RhCo(11-20) surface [P-6m2, hexagonal], thickness t = 5.3 Å | RPBE | density of states within about 0.2 eV of the Fermi energy 1.289 states/eV per atom | spin polarisation near the Fermi level -57.50 % | largest single-site spin moment (m_max) 2.090 Bohr magnetons
Hg2ZnTeS2 [Imm2, orthorhombic] | PBE (remark: doubtful: the gap is so narrow that the bands may be crossed or inverted) | calculated direct gap E_g,dir 0.078 eV